DFT results

Q: What does r2SCAN meta-GGA give for the 193Ir Mössbauer effect in VNi₂Ir₂ [C2/m]?
A: The quadrupole splitting (Ir) is -0.99 mm/s, the field gradient Vzz (Ir) is -6.16 ×10²¹ V/m² and the field gradient's asymmetry (Ir) is 0.50.